RP-type layered perovskite Sr₂TiO₄, (001) film clamped to the lattice of SrMoO3, space group Fmm2, the ideal Ruddlesden-Popper cell's axes a ≤ b; PBEsol on r²SCAN+rVV10 geometries (remark: not checked against measurements); site-averaged aa component of the O Born effective charge tensor -2.86 e; average Born effective charge of O along the b axis -2.86 e; mean cc component of the Born effective charge tensor of O -2.70 e
gaseous Ru(C2H4)(CO)4⁻, doublet, anion of: tetracarbonyl(ethylene)ruthenium; ωB97X-D3(BJ); shortest center-to-ligand Ru-C distance 1.908 Å; longest Ru–C distance from the central atom to a ligand 2.188 Å; smallest ∠(C–Ru–C) 87 deg; widest C–Ru–C angle 176 deg; smallest C-Ru-C2H4 angle 84 degrees; largest C-Ru-C2H4 angle 126 degrees
4-atom iridium nucleus on the surface of monolayer MoS₂, most favorable adsorption geometry found, cluster unreacted with the surface; r²SCAN+rVV10 (remark: this method missed its lab check); binding energy per atom relative to isolated adatoms (positive = bound) 1.31 eV; excess energy per atom relative to the bulk metal 3.07 eV; mean adsorption energy per atom relative to free atoms (positive = exothermic) 4.50 eV
CH2CCCHCHC adsorbed on Ir(211); r²SCAN+rVV10//rev-vdW-DF2 (remark: the same calculation in rev-vdW-DF2 missed its lab check); ΔEf [CH₄(g)/H₂(g) reference] 5.74 eV
rock-salt TiN (space group Fm-3m), Au on Ti's site next to a vacancy of Ti, in the lowest form on its migration path; DFT (r2SCAN) (remark: not checked against measurements); trace of the relaxation volume tensor 7.8 Å^3
a single Mo adatom at a close-packed step, with Sb in every second site of its edge, of Mo(110); r²SCAN+rVV10 (remark: this method missed its lab check on metal adatoms; the slab's magnetism may be an artefact; the added element's arrangement is assumed; one such structure, met by chance); atomic adsorption energy with respect to the isolated atom, once incorporated into or reconstructing the surface -5.701 eV
the second intermediate in the aqueous cleavage of the Si-F bond of Si(OSiH3)3-F (a cluster model of fluorinated SiO2) by water (helped by NH3), 3 further explicit waters, etchant at 1 mol/L, associative path; at this point: adduct; ωB97M-V/SMD//B3LYP-D4; Wiberg bond order between the central Si and the leaving F 0.43; IAO-derived charge of the silicon center 1.89 e; leaving F atom charge (IAO) -0.62 e
AlN(10-10) surface terminated by one NH₂ per top-layer Al and one H per top-layer N, reaction N-AlMe2* + NH3 + NH3 → N-AlMe(NH2)* + CH4 + NH3 (co-reactant's ligand exchange; following N-H* + AlMe3 → N-AlMe2* + CH4; the grafted Al is bonded to one N and one NH2 of the surface), in-plane supercell area 0.93 nm²; r²SCAN+rVV10; zero-point energy correction to the activation energy from the adsorbed state -0.09 eV; ZPE(TS) − ZPE(separated reactants) 0.07 eV; zero-point correction to the co-adsorption energy of both molecules before reaction 0.16 eV; ΔZPE of reaction (separated reactants → separated products) 0.01 eV
isolated Ga atom on defective free-standing ML 1T-HfS₂ (one V_S, upper S sublayer), adatom site after deposition from below; r²SCAN+rVV10 (remark: this method missed its lab check); out-of-plane position relative to the sheet center plane -3.16 Å
CH₃ on Ru(10-15), slab cell with a surface area of 1.35 nm²; r²SCAN+rVV10//rev-vdW-DF2; mean adsorption energy (per adsorbate, negative for favorable adsorption) at a surface density of 10.3 nm⁻² -1.95 eV; mean adsorption energy (per adsorbate, negative for favorable adsorption) at a surface density of 11.1 nm⁻² -1.86 eV
amorphous In-Ga-Zn oxide (In:Ga:Zn = 4:2:3), O atom (neighbours Zn at 1.91 Å (which has 4 O), Zn at 1.97 Å (4 O), In at 2.15 Å (5 O), In at 2.36 Å (6 O); 2.5 Å from the defect) at an O vacancy holding one H (charge 0; as H on metal; the missing O was bonded to 1 In, 1 Ga and 2 Zn; nearest metals In at 1.7 Å, In at 2.2 Å, In at 2.3 Å, Zn at 2.9 Å and Ga at 3.4 Å); HSE06 on r²SCAN geometries (remark: not checked against measurements; a learned potential made the glass; this form is never the stable one in HSE06); ¹⁷O Fermi contact term -23.7 MHz; smallest-magnitude principal value of the ¹⁷O hyperfine tensor -16.0 MHz; oxygen-17 principal hyperfine parameter A of intermediate magnitude -16.1 MHz; principal value of A(¹⁷O) with the largest magnitude -39.1 MHz
the gas-phase reaction InCl2(NiPr2) → InCl2(NHiPr) + propene; PBE0-D3(BJ) (remark: not checked against measurements); ΔH(298 K) of reaction 79.0 kJ/mol; reaction entropy ΔSr (298 K, 1 bar) 190 J/(mol K)
amorphous In-Ga-Zn oxide (In:Ga:Zn = 2:1:2), Ga atom (neighbours O at 1.89, 1.95, 1.96 and 2.00 Å; H at 1.69 Å; nearest metal In at 2.96 Å; 1.69 Å from the defect) at an O vacancy holding two H (charge 0; as two H on metals; the missing O was bonded to 2 In, 1 Ga and 1 Zn; nearest metals Zn at 1.9 Å, In at 2.2 Å, Ga at 2.3 Å, In at 2.6 Å and Zn at 3.1 Å); DFT (r2SCAN) (remark: not checked against measurements; a learned potential made the glass; includes a lasting rearrangement of the glass; with the core hole its sign may differ); initial-state chemical shift of the Ga 1s binding energy from its mean in the defect-free film 0.38 eV; initial-state contribution to the Ga 1s binding energy shift, referenced to the same atom with no defect present 0.53 eV
the gas-phase reaction Mn(MeCp)(CO)3 → Mn(CO)3 + MeCp; a collision-limit estimate on ωB97M(2)//PBE0-D3(BJ) (remark: not checked against measurements; far from the other functionals; a ground state's spin is unsure); upper limit of log10 k∞ (k∞ in s⁻¹) at 200 °C -48.2; upper limit of log10 k∞ (k∞ in s⁻¹) at 300 °C -35.9; upper limit of log10 k∞ (k∞ in s⁻¹) at 400 °C -27.2
beta-Ga2O3 (space group C2/m), Ni on Ga's site, charge -1, spin 1, on the Ga site with 6 O at a mean 2.00 Å, about Cs symmetry, nucleus: Ni with 6 O at 2.01 to 2.14 Å, part of the defect and with the most spin; DD-PBE0 on HSE06 geometries (remark: transition-metal guests' couplings missed their lab check; much of the isotropic part may be the PAW potential's error; the orbital term is left out, and may be large); Fermi contact term for ⁶¹Ni 74.0 MHz
InGaZnO4 (space group P2/m), vacancy of In next to a vacancy of O, with its cations ordered, on the In site with 6 O neighbours at a mean 2.19 Å and the O site with 3 In + 1 Zn neighbours at a mean 2.12 Å, net spin 1 μB at charge +2 and 2 μB at charge +1, in a metastable form at charge +2; HISS (remark: may be a broken-symmetry spin state; one charge is never the lowest (negative U); from an extrapolated curve; such barriers missed their lab check, and real ones can be far lower); classical activation energy for hole capture at charge +1, from the CC diagram 0.15 eV; Marcus activation energy for hole capture by the defect in charge state +1 0.16 eV
otherwise clean Si(001) surface in its 2×1 reconstruction under −1.5% in-plane strain, reaction H* + H* → H2(g) (recombinative desorption) at neighbouring atoms of two dimers in one row (Si-H and Si-H), in-plane supercell area 2.29 nm²; r²SCAN+rVV10; zero-point energy difference between transition state and initial state -0.11 eV
reaction Rh(cod)* → Rh* + cod* on Rh(211), cod: 1,5-cyclooctadiene; optB88-vdW//rev-vdW-DF2 (remark: this method puts whole depositions too far uphill); reaction energy with each species adsorbed separately 0.18 eV
gas-phase reaction BH2(iPr) → BH3 + propene; PBE0-D3(BJ) (remark: not checked against measurements); ΔH(298 K) of reaction 139.6 kJ/mol; reaction entropy ΔSr (298 K, 1 bar) 145 J/(mol K)
dissociation of adsorbed AlH(CH₃)₂I into Al(CH₃)₂I* and H* on Al-terminated Al₃Ta(110); r²SCAN+rVV10//rev-vdW-DF2 (remark: this method puts whole depositions too far uphill); reaction energy with each species adsorbed separately -0.10 eV
ligand dissociation Zn(C₂H₅)(acac)* → acac* + Zn(C₂H₅)* on the (111) facet of Cu, acac: acetylacetonate; harmonic transition-state theory on optB88-vdW//rev-vdW-DF2 (remark: the same calculation in rev-vdW-DF2 missed its lab check on barriers); lg(k_fwd/s⁻¹) at 200 °C 10.0; lg(k_fwd/s⁻¹) at 300 °C 10.5; lg(k_fwd/s⁻¹) at 400 °C 10.9; log10 of the reverse rate coefficient in s⁻¹ per surface site at 300 °C, for unit coverages of the reacting species 12.5; log10 of the reactive uptake coefficient per gas-surface collision at T = 300 °C 0.0
4H-carborundum, F_C defect, k configuration on the C sublattice, M(q = +1) = 0 μ_B, M(q = 0) = 1 μ_B; DD-r²SCAN (remark: such values missed their lab check); vertical defect-to-conduction-band transition energy, initial charge 0 1.39 eV; Eem for hole capture at q = 0 (vertical, if radiative) 2.12 eV
TS2 (B–N hydrolysis assisted by H₃PO₄, SiBN model cluster B(OH)₂-NHSiH₃, aqueous phase), 3 further explicit waters, etchant at 1 mol/L, associative path; at this point: H transfer; B3LYP-D4/C-PCM; internuclear distance of the scissile B–N bond to the leaving group 1.607 Å; imaginary frequency magnitude 705 1/cm
hydroxylated m-ZrO₂(001) (7.5 bridging OH nm⁻²), reaction O-H* + Ti(OiPr)4 → O-Ti(OiPr)3* + iPrOH (first ligand exchange), in-plane supercell area 1.07 nm²; ωB97M-V//r²SCAN+rVV10 (remark: r2SCAN+rVV10 missed its lab check on barriers; crowded by its periodic images); surface reaction barrier from the adsorbed reactant, E_act 0.25 eV; ETS relative to separated reactants -2.36 eV; reverse activation barrier measured from the adsorbed final state 0.02 eV
the gas-phase reaction GeHI3 → GeHI2 + I; a collision-limit estimate on CCSD(T)//PBE0-D3(BJ) (remark: not checked against measurements); upper limit of log10 k∞ (k∞ in s⁻¹) at 200 °C -9.8; upper limit of log10 k∞ (k∞ in s⁻¹) at 300 °C -5.1; upper limit of log10 k∞ (k∞ in s⁻¹) at 400 °C -1.7
one added water molecule (whole or as two hydroxyls) in amorphous Ga-Zn oxide (Ga:Zn = 1:5); hybrid DFT (HSE06) (remark: a learned potential made the glass; not checked against measurements, and a related check on crystals missed); standard deviation over sites beside voids of the energy as two hydroxyls less that as the whole molecule 0.51 eV
scandium-doped wurtzite AlN (33.3% of cation sites) with dopants filling consecutive basal planes in turn, monodomain state, Al₃₂Sc₁₆N₄₈ cell at its equilibrium lattice parameters; DFT (r2SCAN); piezoelectric stress coefficient e33 1.55 C/m²; piezoelectric stress coefficient e31 -0.50 C/m²; piezoelectric stress coefficient e15 -0.38 C/m²; effective thin-film piezoelectric coefficient e31,f -1.20 C/m²
TiO₂ (rutile phase, 8-f.u. supercell, 4 Ti replaced with Ge), SG Cm, 1 SQS cell, unstressed, ideal-rutile axes a ≤ b; DFT (PBEsol) (remark: the same calculation in PBEsol on the r2SCAN+rVV10 structure missed its lab check); optical dielectric constant ε_opt (E ∥ a) 5.64; electronic dielectric constant ε∞ along b 5.64; cc component of the high-frequency dielectric tensor ε∞ 6.64
Mg-for-Al and O-for-N co-substitution pair at the (10-10) 180° domain wall of wurtzite-structure AlN, zigzag inversion domain boundary IDB*, charge state 0, defect at fractional coordinates (0.333, 0.667, 0) and (0.333, 0.667, -0.5) of the non-polar parent cell, one defect per 93 Å² of wall; r²SCAN+rVV10; shortest Mg bond length at the most stable site at the domain wall 1.99 Å; Bader charge on Mg at the lowest-energy domain-wall site 1.70 e; shortest O bond length at the most stable site at the domain wall 1.90 Å; Bader charge on O at the lowest-energy domain-wall site -1.79 e; shortest bond length of Mg in the energetically favored domain 1.99 Å; Bader charge on Mg in the energetically favoured domain 1.70 e
gas-phase reaction Zr(tBu)(NMe2)3 → ZrH(NMe2)3 + Me2C=CH2; r²SCAN-D4//PBE0-D3(BJ) (remark: not checked against measurements); ΔH(298 K) of reaction 89.6 kJ/mol
amorphous In-Zn-O with In:Zn = 1:1, O atom (bonded to 2 In and 2 Zn at 1.93 to 2.15 Å), no defects, quench #3; DFT (r2SCAN) (remark: such values missed their lab check; a learned potential made the glass); ¹⁷O QCC (C_Q) 2.78 MHz; η (EFG) 0.21
θ-Al2O3 (space group C2/m), Mg on Al's site next to interstitial H, in its lowest form at each charge; DD-r²SCAN (remark: the pair may not be bound; not checked against measurements); lowest principal value of the force dipole tensor at defect charge q = -2, Fermi level at the top of the valence band (positive when it dilates the crystal) 12.6 eV; intermediate principal value of the elastic dipole tensor (positive = expansive) for charge state -2, Fermi level at the VBM 13.7 eV; largest elastic dipole eigenvalue at charge -2, Fermi energy at the valence-band maximum (positive if the lattice expands) 18.7 eV